PBE gives Ti substituting for Nb in rhombohedral KNbO3 (space group R3m) (1 in 7) a net spin magnetic moment per cell of 0.996 μB and a largest local spin magnetic moment μ_spin of 0.078 μB. r2SCAN predicts that a (010)-oriented film of WGeSi (about 8 Å thick ({001} on the underlying tetragonal axes), with Ta for the outermost Ge) has a density of states N(E) averaged over approximately EF ± 0.2 eV of 0.394 states/eV per atom. Experiment gives SiO2 (P41212) a formation enthalpy of -909.5 kJ/mol, or -3.142 eV/atom (α-cristobalite, 298 K). PBE gives alpha-cristobalite SiO2 (remark: doubtful: it includes the strain energy of another functional's geometry) a formation enthalpy of -2.69 eV/atom. SCAN predicts that the (110) B1 YN surface (3.5 Å film) has an electron affinity (EA) of 1.75 eV. PBE predicts that O_i^0 in trigonal InGaNAs (space group No. 156) (36-atom cell) has a density of states N(E) averaged over approximately EF ± 0.4 eV of 0.106 states/eV per atom. PBE gives Cl_Te in tetragonal ZnTe (space group No. 119) (under +1.2% of biaxial strain in the (001) plane, 25% Cl) (remark: doubtful) a c of 6.059 Å. Experimentally, BN (cubic, F-43m) has an electron affinity of -0.3 eV. LDA predicts that a freestanding sheet of hexagonal BN (space group No. 187) (1 layer) has an electron affinity (EA) of 1.53 eV. r2SCAN gives the (010) monoclinic GaAlO3 surface (space group No. 9) (11.2 Å film) an electron affinity (EA) of 3.70 eV. revPBE predicts that CaHgP (space group P-62m) has a density of states N(E) averaged over approximately EF ± 0.4 eV of 0.380 states/eV per atom. PBEsol predicts that monoclinic Mg3CdZn2O6 (space group No. 8) has an energy of mixing ΔE_mix (reference states: Mg2ZnO3 and Cd2ZnO3, both in space group C2/m) of 45.25 meV/atom. r²SCAN+rVV10 gives trigonal ordered Si0.75Ge0.25O2 (space group No. 143) an electron effective mass of 0.61 m₀. PBE gives the (11-20) surface of IrAl3 (space group P63/mmc) (8.6 Å film) a density of states N(E) averaged over approximately EF ± 0.2 eV of 0.292 states/eV per atom. PET-OMat-S (machine-learned potential) predicts that a neutral Zn vacancy (next to 3 S and 1 Se) in Zn2SSe (space group R3m) (28-atom cell, from the pure elements) has a formation enthalpy of 3.61 eV. PBE predicts that V_Zn^0 (site 1 of 3) in rhombohedral CdZn5O6 (space group No. 146) (24-atom cell) (remark: doubtful: the moment doesn't fit the electron count, so bands are partly filled on this k-mesh) has a net spin magnetic moment per cell of 1.432 μB and a largest local spin magnetic moment μ_spin of 0.298 μB. PBEsol predicts that Ge_i^0 in monoclinic ordered Ge0.0625Si0.9375 (space group No. 8) (48-atom cell, Si-rich) (remark: doubtful) has a formation enthalpy of 0.50 eV. As measured, WSi2 (I4/mmm) has a = 3.21, c = 7.88 Å (tetragonal) and a density of 9.9 g/cm³ (C11b). PBEsol predicts that tetragonal WSi2 (space group No. 139) has a unit-cell edge length a of 3.202 Å, a c of 7.816 Å, a theoretical density of 9.944 g/cm³, a nearest-neighbor distance averaged over all atoms of 2.594 Å and a minimum interatomic distance of 2.587 Å. MACE-MPA-0 (machine-learned potential) gives V_O^0 in double perovskite Ba2MgReO6 (30-atom cell, from the pure elements) a formation enthalpy of 4.97 eV. PET-OMat-S (machine-learned potential) predicts that the (100) rutile CrO2 surface (space group No. 136) (11.1 Å film) has a γ_surf of 1.21 J/m2. PBE predicts that a (010) film of WRe (about 9 Å thick ({110} on the underlying cubic axes)) has a computed electronic band gap of 0.00 eV. r2SCAN gives Mn_Li (site 2 of 3) in tetragonal ordered Li3OCl0.5Br0.5 (space group No. 123) (1 in 18) a net spin magnetic moment per cell of 4 μB. PBE predicts that Br_Se in rhombohedral LiSnTeSe (space group No. 160) (14.3% Br) has a density of states N(E) averaged over approximately EF ± 0.4 eV of 0.355 states/eV per atom. PET-OMat-S+D3(BJ) (machine-learned potential) predicts that PbMg5TeSSe4 (space group Cm) (remark: doubtful: the cell and its end members may not have kept one structure) has an energy of mixing ΔE_mix (reference states: PbMg5S2Se4 and PbMg5Te2Se4, both in space group Cm) of 19.07 meV/atom. PBEsol predicts that the (110) surface of PdPb4 (space group Ccce) (11.8 Å film) has a nearest-neighbor distance averaged over all atoms of 2.796 Å, a separation of the film's two opposite outermost atomic planes of 10.67 Å and a minimum interatomic distance of 2.761 Å. r2SCAN gives I_Te in pyrite-type MgTe2 (1 in 16) a net spin magnetic moment per cell of 1 μB and a largest local spin magnetic moment μ_spin of 0.390 μB. PBEsol predicts that the (11-20) surface of wurtzite MgSe (space group P63mc) (6.3 Å film) has a nearest-neighbor distance averaged over all atoms of 2.518 Å, a separation of the film's two opposite outermost atomic planes of 4.489 Å and a minimum interatomic distance of 2.495 Å. Experiment gives Te (hexagonal, P3121) a work function of 4.95 eV. r2SCAN predicts that the (0001) trigonal Te surface (7.9 Å film) has a WF of 4.69 eV. PET-OMAD-S (machine-learned potential) predicts that the (110) surface of Hf3TiC2N2 (space group P4mm) (6.8 Å film) has a γ_surf of 1.62 J/m2. LDA gives hexagonal Au2CuSn3 (space group No. 187) (remark: doubtful: it includes the strain energy of another functional's geometry) a formation enthalpy of -0.16 eV/atom. PBE predicts that the (110) surface of TiTaO4 (space group I41md) (9.5 Å film) has an ionization potential (IP) of 4.38 eV. PBE gives Sc5AlN6 (space group C2/m) a unit-cell edge length a of 9.945 Å, a lattice parameter b of 4.481 Å, a c of 6.293 Å, a theoretical density of 4.190 g/cm³, a nearest-neighbor distance averaged over all atoms of 2.189 Å and a conventional unit-cell parameter β of 108.4 degrees. PBE gives the (11-20) surface of ferroelectric LiTaO3 (space group R3c) (5.1 Å film) (remark: doubtful: it includes the strain energy of another functional's geometry) a γ_surf of 1.02 J/m2. PET-OMat-S (machine-learned potential) predicts that orthorhombic Ag4In3Sn (space group No. 25) has an atomic volume of 22.0 Å³/atom.